DFT results

HSE06 run on ZnCdSi2As4 (I-4) finished: formation energy = -0.2 eV per atom
GGA-PBEsol run on AuGaSe2 (P-4m2) finished: formation energy = -0.3 eV per atom
MACE-MPA-0 (machine-learned potential) run on InCuS (Pnma) (remark: doubtful: it relaxed to a cell whose proportions differ from the given one's by over 8%) finished: formation energy = -0.2 eV per atom
r²SCAN run on Sn4Ge2S3Te3 (P2/m) finished: formation energy = -0.1 eV per atom
SevenNet-0 (machine-learned potential) run on K2NbBr2I4 (I4/mmm) (remark: doubtful: it relaxed to a cell whose proportions differ from the given one's by over 8%) finished: formation energy = -1.2 eV per atom
SevenNet-l3i5 (machine-learned potential) run on SbB4N5 (I-4) finished: formation energy = -0.4 eV per atom
HSE06 run on BaIr2Ga5 (Immm) finished: formation energy = -0.6 eV per atom
GGA-PBEsol run on ordered Ag2Ga2.5Al0.5 (P4/mmm) finished: formation energy = 0.0 eV per atom
PET-OMat-S (machine-learned potential) run on MgTiZnGa (Pmmm) finished: formation energy = -0.3 eV per atom
LDA run on LiAgBa2Te2F2 (P-4m2) finished: formation energy = -2.3 eV per atom
LDA run on AgFeIr2 (Fm-3m) (remark: doubtful: it includes the strain energy of another functional's geometry) finished: formation energy = 0.5 eV per atom
r²SCAN run on Ru2Rh4Ni5 (P-1) (remark: doubtful: it includes the strain energy of another functional's geometry) finished: formation energy = 0.1 eV per atom
optB88-vdW run on Tl2CdZnF6 (Fm-3m) finished: formation energy = -2.3 eV per atom
MACE-MPA-0 (machine-learned potential) run on Hf3Ni4 (I4/mmm) finished: formation energy = -0.4 eV per atom
optB88-vdW run on SnPt3Se8 (C2/m) finished: formation energy = -0.4 eV per atom
optPBE-vdW run on AgAu2Sn4 (R-3m) (remark: doubtful: it includes the strain energy of another functional's geometry) finished: formation energy = -0.1 eV per atom
optPBE-vdW run on GdCoGa2 (Cmmm) (remark: doubtful: it includes the strain energy of another functional's geometry) finished: formation energy = -0.5 eV per atom
SOGGA run on Pb4Ge7C5 (Pm) (remark: doubtful: it includes the strain energy of another functional's geometry) finished: formation energy = 0.6 eV per atom
rev-vdW-DF2 run on Co3InSn2 (P4mm) finished: formation energy = 0.2 eV per atom
mBEEF run on CO2 (Pa-3) (remark: doubtful: it includes the strain energy of another functional's geometry) finished: formation energy = -1.4 eV per atom
SevenNet-0 (machine-learned potential) run on BaLa5O8 (I-4) finished: formation energy = -3.2 eV per atom
HSE06 run on GaTaO4 (Imm2) finished: formation energy = -2.5 eV per atom
GGA-PBEsol run on LiHg2GaSe4 (I-4) finished: formation energy = -0.6 eV per atom
HSE06 run on Cr4GeC2As (P-6m2) (remark: doubtful) finished: formation energy = 0.1 eV per atom